Calculated properties

HISS gives interstitial H in amorphous In-La-O with an In/La atomic ratio of 5/1 (mean across sites, E$_{F}$ at CBM, reservoir ½H$_{2}$) (remark: a learned potential made the glass; not checked against measurements; some of its traps are shallow in r2SCAN, and may ionise in a larger cell) an energy of formation for charge state -1 of 0.25 eV.